With DD-PBE0 on HSE06 geometries, we obtain for boron replacing gallium adjacent to interstitial hydrogen (B_Ga–H_i) in zinc-blende AsGa (F-43m) (charge 0, spin 1/2, about C3v symmetry, nucleus: Ga with 4 As at 2.45 Å, 6.59 Å from the atom with the most spin, mean of 3 alike) a net spin on the atom (in its Voronoi cell) of 0.006 electrons.
With PBEsol on HSE06 geometries, we obtain for tin replacing hafnium adjacent to titanium replacing hafnium (SnHf–TiHf) in monoclinic HfO2 (charge +1, spin 1/2, about C1 symmetry, nucleus: Ti with 7 O at 1.89 to 2.24 Å, part of the defect, 2.06 Å from the atom with the most spin) a net spin on the atom (in its Voronoi cell) of -0.027 electrons.
With PBEsol on HSE06 geometries, we obtain for nickel replacing tin (NiSn) in rutile O2Sn (P42/mnm) (charge +1, spin 1/2, about C2v symmetry, nucleus: Sn with 6 O at 2.06 to 2.09 Å, 4.89 Å from the atom with the most spin, mean of 4 alike) a net spin on the atom (in its Voronoi cell) of -0.001 electrons.
With r²SCAN on HSE06 geometries, we obtain for a tungsten substitutional (WC) in cubic diamond (C) (charge 0, spin 1, about Td symmetry, nucleus: C with 3 C at 1.50 Å and 1 W at 1.87 Å, 1.87 Å from the atom with the most spin, mean of 4 alike) a net spin on the atom (in its Voronoi cell) of 0.045 electrons.
With DD-PBE0 on HSE06 geometries, we obtain for titanium replacing hafnium (TiHf) in hafnon (HfO4Si) (charge -1, spin 1/2, about D2d symmetry, nucleus: Si with 4 O at 1.61 to 1.63 Å, 2.97 Å from the atom with the most spin, mean of 2 alike) a net spin on the atom (in its Voronoi cell) of 0.000 electrons.
With PBEsol on HSE06 geometries, we obtain for tantalum replacing hafnium (TaHf) in HfO4Zr (Pc) (polar orthorhombic phase, Hf and Zr in alternate (001) planes, charge -1, spin 1, about C1 symmetry, nucleus: Ta with 7 O at 2.11 to 2.30 Å, part of the defect and with the most spin) a net spin on the atom (in its Voronoi cell) of 1.026 electrons.
Calculations on hafnium replacing aluminum adjacent to interstitial hydrogen (Hf_Al–H_i) in θ-Al2O3 (charge +1, spin 1/2, on the Al site with 6 O at a mean 1.93 Å, about Cs symmetry, nucleus: Hf with 6 O at 2.02 to 2.22 Å and 1 H at 2.48 Å, part of the defect, 2.48 Å from the atom with the most spin) with DD-PBE0 on HSE06 geometries (remark: this charge is never the stable one) yield a net spin on the atom (in its Voronoi cell) of 0.184 electrons.
With HSE06 hybrid DFT, we obtain for boron replacing silicon adjacent to sulfur replacing oxygen (BSi–SO) in alpha-quartz O2Si (P3221) (charge +2, spin 1/2, about C1 symmetry, nucleus: S with 1 O at 1.58 Å and 1 Si at 2.36 Å, part of the defect and with the most spin) a net spin on the atom (in its Voronoi cell) of 0.721 electrons, a net s spin on the atom (in its PAW sphere) of 0.018 electrons, a net p spin on the atom (in its PAW sphere) of 0.461 electrons and a net d spin on the atom (in its PAW sphere) of 0.006 electrons.